At the r2SCAN-D4//ωB97X-D3(BJ) level, gaseous TiCpMe (name: (cyclopentadienyl)(methyl)titanium) (remark: the singlet is spin-contaminated, so the true gap is probably about twice this) shows an electronic energy of the singlet relative to the triplet of 0.33 eV.

At the one-shot HSE06 on r2SCAN+rVV10 orbitals and geometries level, an unsupported (111) nanosheet comprising 5 cationic layers of orthorhombic Pca21-Hf0.5Zr0.5O2 (P ∥ c, alternating Hf/Zr planes, 1×2 cell, 1 adsorbed F⁻ (+ face) and 1 O → F (− face) per 91 Å²) (remark: not checked against measurements; the k-mesh can miss a band edge) shows an electron affinity (from the bulk band edge, polarization's positive face) of 2.14 eV and an electron affinity (from the bulk band edge, polarization's negative face) of 2.71 eV.

At the HSE06 ΔSCF level, an O atom (bonded to 3 In at 2.06 to 2.13 Å; 3.1 Å from the defect's centre; 2.8 Å into the amorphous In2O3 from the interface) at an O vacancy with added NH (charge 0; 1.0 Å into the amorphous In2O3 from the interface) in a stack of a-HfO2/a-In2O3 stack (remark: atoms' shifts narrowly missed their lab check; one small model of the interface) shows a core-level O 1s binding-energy shift (relative to the mean line inside the amorphous In2O3 without the defect) of 0.06 eV.

At the HSE level, MAX-phase V2GaC (r2SCAN-relaxed structure) shows a product ρλ of resistivity and mean free path (constant mean free path, along a) of 9.98 ×10⁻¹⁶ Ω m², a product ρλ of resistivity and mean free path (constant mean free path, along c) of 20.8 ×10⁻¹⁶ Ω m² and a product ρλ of resistivity and mean free path (constant mean free path, from the conductivity's mean over directions) of 12.1 ×10⁻¹⁶ Ω m².

According to rev-vdW-DF2, Ni(CH2CHCH2)Cp adsorbed on Ni/Si-terminated NiSi(111) (remark: this method missed its lab check) has a formation energy (against Ni(CH2CHCH2)Cp(g)) of -1.93 eV and a formation energy (against Ni(s), CH4(g) and H2(g)) of 7.88 eV.

According to r2SCAN-D4/SMD//B3LYP-D4 with no outer waters, the aqueous conversion of [Co(C3H2O4)(H2O)4] (octahedral, quartet, ligand bound by 2 carboxyl O) to [Co(C3H2O4)(H2O)3] (trigonal bipyramidal, quartet, ligand bound by 2 carboxyl O) (balanced by liquid water; ligand, in any protonation state: malonate) (remark: not checked against measurements) has a standard Gibbs energy change at 25 °C of 9.9 kJ/mol.

According to r²SCAN, a gallium–nitrogen divacancy in GaN (gallium nitride) (M_tot = 1 μ_B at q = +3, M_tot = 2 μ_B at q = +2) (remark: the spin is unsure; may be a broken-symmetry spin state; one charge would lose its carrier to a band; such barriers missed their lab check, and real ones can be far lower) has a classical capture barrier from the configuration-coordinate curves (hole capture at charge +2) of 0.49 eV and a Marcus capture barrier (hole capture at charge +2) of 0.49 eV.

At the rev-vdW-DF2 level, a ferromagnetic Co(0001) slab with one Br-for-Co substitution 4.0 Å below the surface (remark: this method missed its lab check on pure metals) shows a substitution energy (Br taken from gaseous HBr minus ½ H2, Co returned to ferromagnetic solid Co) of 3.09 eV.

According to ωB97M-V/SMD//B3LYP-D4 with no outer waters, aqueous [Ir(NO3)(H2O)5]²⁺ (octahedral, singlet, ligand bound by 1 O; ligand, in any protonation state: nitrate) has a Wiberg bond order from Ir to the ligand's O of 0.44, a lowest Wiberg bond order from Ir to water of 0.36 and a highest Wiberg bond order from Ir to water of 0.40.

According to B2GP-PLYP-D3(BJ)//ωB97X-D3(BJ), gaseous Zr(MeCp)2Me(OMe) (name: methoxo(methyl)bis(methylcyclopentadienyl)zirconium) (remark: not checked against measurements; the ion is at best metastable) has an adiabatic electron affinity of -0.13 eV and an anion vertical detachment energy of 0.25 eV.

According to binary-encounter-Bethe (BEB) theory on Hartree-Fock orbitals with an ωB97M-V threshold, gaseous i-C3F7I (name: heptafluoro-2-iodopropane) (remark: not checked against measurements) has an electron-impact ionization rate coefficient (Maxwellian electrons, kT = 2 eV) of 2.6e-16 m³/s, an electron-impact ionization rate coefficient (Maxwellian electrons, kT = 3 eV) of 2.1e-15 m³/s, an electron-impact ionization rate coefficient (Maxwellian electrons, kT = 5 eV) of 1.3e-14 m³/s and an electron-impact ionization rate coefficient (Maxwellian electrons, kT = 10 eV) of 7.5e-14 m³/s.

According to r2SCAN+rVV10, the reaction Mo(CO)6 → Mo(CO)5* + CO at a full inhibitor layer of acetylacetone (enol) (bound by Hacac + OH* → C5H7O2* + H2O; 3.6 per nm²) on a-Al2O3 slab with 7.2 surface OH per nm² (A = 1.11 nm² per cell) (remark: a surface atom is drawn up, over an unknown barrier; an unconfirmed saddle; one patch of a glass that a learned potential made; the slab has a lower form) has a reacting Mo-O distance at the transition state of 2.73 Å and a reacting Mo-C distance at the transition state of 2.85 Å.

According to HSE06 on r2SCAN+rVV10 geometries, 2H-MoSe2 (P63/mmc) with Cl on 6.25% of the Se sites (2.0×10²¹ cm⁻³) (bulk layered crystal, periodic array of neutral dopants, at the undoped r2SCAN+rVV10 lattice, no spin-orbit coupling) (remark: not checked against measurements; its carriers are neither clearly free nor bound; the conduction band edge is ill-defined) has a shift on doping of the lowest level into which the conduction band edge splits (majority spin) of -0.864 eV, a spectral weight of the lowest level into which the conduction band edge splits (majority spin) of 12 %, a shift on doping of the second-lowest level into which the conduction band edge splits (majority spin) of -0.209 eV, a spectral weight of the second-lowest level into which the conduction band edge splits (majority spin) of 37 %, a shift on doping of the third-lowest level into which the conduction band edge splits (majority spin) of -0.084 eV and a spectral weight of the third-lowest level into which the conduction band edge splits (majority spin) of 23 %.

At the r²SCAN level, Sb on La's site in rhombohedral LaAlO3 (space group R-3c) shows a Bader charge of the Sb atom (defect charge +2) of 2.84 e and a Bader charge of the Sb atom (defect charge 0) of 1.95 e.

At the RPBE//rev-vdW-DF2 level, the surface reaction MoOCl4_ads → MoCl4_ads + O_ads on Mo(110) with 23.2 × 10¹⁴ cm⁻² of preadsorbed B (in-plane cell area 1.12 nm²) (remark: an adsorbed state may be short-lived; an earlier saddle may be higher) shows an activation barrier from the adsorbed reactant of 0.67 eV.

At the TASK level, near-interface N vacancy in Al2O3/Al0.25Ga0.75N(0001) (1.5 Å into Al0.25Ga0.75N from interface 1, Ga face (0001) of Al0.25Ga0.75N against Al2O3, site bonded to 1 Al + 3 Ga) (remark: one site in one model; the same calculation in HSE06 missed its lab check) shows an effective correlation energy U (charge -1) of 1.04 eV and an effective correlation energy U (charge -2) of -0.04 eV.

At the LC-ωPBE-D3(BJ)/SMD//B3LYP-D4 level, the aqueous cleavage of the Si-Si bond of Si(SiH3)F2-SiH3 (a cluster model of silicon) by OH⁻ with N(CH3)4⁺ (3 further explicit waters, etchant at 1 mol/L, its parts already together, associative path) (remark: this method missed its lab check) shows a Gibbs energy of the reactant complex relative to the separated reactants (25 °C) of 25.9 kJ/mol, a Gibbs energy of the intermediate relative to the separated reactants (adduct, 25 °C) of -56.0 kJ/mol, a Gibbs energy of the second transition state relative to the separated reactants (Si-Si breaks and H transfer, 25 °C) of 0.3 kJ/mol and a Gibbs energy of the product complex relative to the separated reactants (25 °C) of -160.0 kJ/mol.

According to ωB97M-V/SMD//B3LYP-D4 with no outer waters, the aqueous equilibrium [Fe(H2O)6]³⁺ + C2H4N4 ⇌ [Fe(C2H5N4)(OH)(H2O)4]³⁺ + H2O (ligand, in any protonation state: 3-amino-1,2,4-triazole) (remark: this method missed its lab check; the method's mean absolute error on like measurements is 8.1 log units) has a log10 of the binding constant at 25 °C of 5.2 and a standard Gibbs energy of reaction at 25 °C of -29.5 kJ/mol.

According to rev-vdW-DF2, an ordered monolayer of the phosphonic acid C2H7O3P (R-PO(OH)2 → RPO3H* + ½ H2, R = ethyl) on unfunctionalized TiN(100) (3.2 × 10¹⁴ molecules/cm², 2 per cell) (remark: not checked against measurements) has a reaction energy per molecule (from the uncoated surface and the gas, negative if favourable) of -3.22 eV, a reaction energy per area (from the uncoated surface and the gas, negative if favourable) of -10.3 eV/nm² and a work function of the uncoated surface of 3.18 eV.

According to r2SCAN+rVV10, AlN (wurtzite), Ga content 8.33% of cation sites (zero stress, single Al44Ga4N48 SQS, monodomain state) (remark: not checked against measurements) has a piezoelectric constant e33 of 1.42 C/m², a piezoelectric constant e31 of -0.58 C/m², a piezoelectric constant e15 of -0.32 C/m² and a piezoelectric constant e31,f of a clamped film of -0.97 C/m².

At the HSE06 on r2SCAN+rVV10 geometries level, monoclinic (P21/c) Hf0.5Zr0.5O2 with Ti on 6.25% of the cation sites (clamped to the polar phase's (001) plane at +2% biaxial strain, in its own lowest orientation, one quasi-random Hf15Zr15Ti2O64 cell) (remark: not checked against measurements) shows a highest filled level relative to the polar Pca21 film's (aligned at the anions) of 0.09 eV and a lowest empty level relative to the polar Pca21 film's (aligned at the anions) of 0.00 eV.

At the RPBE level, interfacial S in the Ir(111)/Ti-TiN(111) coincidence interface (Ti-terminated TiN) (areal solute density 1/1.02 nm⁻², commensurate 16:13 surface cells, θ = 13.9°, ε(TiN) = 0.8%, 0.8%) (remark: the same calculation in r2SCAN missed its lab check; an idealized interface, with no sites tried inside the TiN; the conductor would break within itself first) shows a Rice-Wang change in the work of separation per solute atom (negative if embrittling) (solute on the TiN fracture surface) of -5.01 eV.

According to ωB97M-V//r2SCAN+rVV10, the etch step (*Ge)SiF3 + F2(g) → *GeF + SiF4(g) (F2 breaking the last Si-Ge back bond; once the site has reacted with 2 F2) on F-terminated Si0.5Ge0.5(100)-(2×1) surface with one F per dimer atom (site with one Si atom initially bonded to three F (1.56, 1.59, 1.59 Å) and one Ge (2.36 Å), 1.22 nm² surface cell) (remark: not checked against measurements; one random arrangement of the alloy) has a reaction energy (from the separated reactants to the separated products) of -6.82 eV.

At the RPBE//r2SCAN+rVV10 level, the reaction AlI3* → Al vacancy + AlI3(g) at a top Al atom (originally bonded to 5 F) on five-coordinate site of α-AlF3(01-12) (surface area of 1.92 nm² per cell) (remark: not checked against measurements; a state may be metastable) shows a desorption energy of the etch product of 0.72 eV.

At the CCSD(T)//ωB97X-D3(BJ) level, the dissociative attachment process e + NOI → O⁻ + NI in the gas phase (remark: not checked against measurements) shows a thermochemical threshold energy at 0 K of 4.02 eV.

At the ωB97M-V//ωB97X-D3(BJ) level, dissociative electron attachment to gas-phase AsHI yielding AsI⁻ + H (remark: not checked against measurements) shows a thermochemical threshold energy at 0 K of 1.22 eV.

At the HSE06 (partly with r2SCAN force constants) + T-matrix and Boltzmann transport level, O at an interstitial site in GaP (gallium phosphide) (q = -2, defect density 1×10²⁰ cm⁻³, RTA at 300 K, without phonon-carrier scattering) (remark: the same calculation in r2SCAN missed its lab check on dopants that give free carriers; the defect's scattering is probably a little low) shows a phonon frequency (below which 50% of the heat is carried) of 1.4 THz and a phonon mean free path (below which 50% of the heat is carried) of 680 nm.

According to transition-state theory with Eckart tunneling on PBE0-D3(BJ)//ωB97X-D3(BJ), the gas-phase ligand exchange Pt(CH3)2(cod) + Si2H6 → PtH(CH3)(cod) + CH3SiH2SiH3 (cod: 1,5-cyclooctadiene) (remark: not checked against measurements; part of the path wasn't followed, so the barrier may be higher) has a log10 of the rate constant in cm³ molecule⁻¹ s⁻¹ (100 °C, high-pressure limit) of -22.8, a log10 of the rate constant in cm³ molecule⁻¹ s⁻¹ (200 °C, high-pressure limit) of -21.3, a log10 of the rate constant in cm³ molecule⁻¹ s⁻¹ (300 °C, high-pressure limit) of -20.3 and a log10 of the rate constant in cm³ molecule⁻¹ s⁻¹ (400 °C, high-pressure limit) of -19.6.

According to transition-state theory on rev-vdW-DF2//r2SCAN+rVV10, MoCl5 adsorbed on a full inhibitor layer of (dimethylamino)trimethylsilane (bound by SiMe3(NMe2) + H* → SiC3H9* + C2H7N; 2.8 per nm²), less one molecule per cell, on Cu2O(100) with 5.6 bridging OH per nm² (a model of copper's native oxide) (1.43 nm² cell, gas at 10 Pa) (remark: not checked against measurements; with estimated vibrations) has a log10 of the equilibrium fractional coverage by the intact molecule, ignoring reactions (400 °C) of -1.3.

According to r2SCAN+rVV10, a vacuum-separated HfO2 (001) slab containing 6 cation layers and constructed from the monoclinic structure (space group P21/c) (NH3 uptake: 1 per 26 Å² per face) (remark: not checked against measurements; sensitive to the arrangement of H) has a mean bond length of OH bound to 2 cations (at the face with the higher vacuum level) of 2.15 Å and a mean Bader charge of OH bound to 2 cations (at the face with the higher vacuum level) of -0.71 e.

At the HSE06-D3(BJ)//r2SCAN+rVV10 level, the reaction Mo(C6H6)2 → Mo(C6H6)* + C6H6 at a full inhibitor layer of acetylacetone (enol) (bound by Hacac + NH2* → C5H7O2* + NH3; 3.4 per nm²), less one molecule per cell, on a-Si3N4 with 4.3 NH2/nm² and 4.3 NH/nm² (A = 1.16 nm² per cell) (remark: not checked against measurements; a structure isn't fully relaxed; an unconfirmed saddle; its edge-sharing tetrahedra may be unusually reactive; one patch of a glass that a learned potential made; the slab has a lower form) shows a transition-state energy (relative to the separated reactants) of 2.13 eV and a shift of the transition-state energy by the inhibitor (inhibited less uninhibited surface, each at its best site) of 1.05 eV.

At the harmonic transition-state theory on rev-vdW-DF2 level, SiBr3_ads → SiBr2_ads + Br_ads on silicon-terminated TaSi2(10-12) (remark: this method missed its lab check on barriers) shows a log10 of the forward rate constant in s⁻¹ (200 °C) of 11.0, a log10 of the forward rate constant in s⁻¹ (300 °C) of 11.3, a log10 of the forward rate constant in s⁻¹ (400 °C) of 11.5 and a log10 of the backward rate constant in s⁻¹ (300 °C, per site at unit coverages) of 8.7.